Simulation summary

Formula; Symmetry; System; Functional; Remark; Result
alpha-quartz GeO2; P3121; N on O's site, charge 0, spin 1/2, about C1 symmetry, nucleus: Ge with 3 O at 1.74 to 1.75 Å and 1 N at 1.82 Å, 1.82 Å from the atom with the most spin, mean of 2 alike; PBEsol on HSE06 geometries; -; "⁷³Ge NQCC (eQV_zz/h) 17.0 MHz; spin density integrated over the atom's Voronoi cell 0.002 electrons"
*MoF2 → *MoF + *F on Mo(110) predosed with oxygen to 6.2 atoms nm⁻²; -; 1.12 nm² cell; optB88-vdW//rev-vdW-DF2; "the same calculation in rev-vdW-DF2 missed its lab check on clean surfaces' barriers; the layer rearranges into a higher form than its reference, and a lower one may exist"; "forward barrier E_a,fwd, referenced to the adsorbed reactant 0.49 eV; activation energy of the reverse reaction from the separately adsorbed products 0.46 eV; transition-state energy relative to that on the clean surface, both referenced to the gas phase 0.60 eV"